Within DFT-LDA, the (1 1 0) surface of PdNi₃ (space group #47) (slab thickness = 4.1 Å) (remark: doubtful: it includes the strain energy of another functional's geometry) is found to have a surface energy of 2.4 J/m2.
Within SevenNet-l3i5 (machine-learned potential), the (1 0 0) surface of SrCoNiAs₂ (space group #119) (slab thickness = 8.1 Å) is found to have a surface energy of 0.6 J/m2.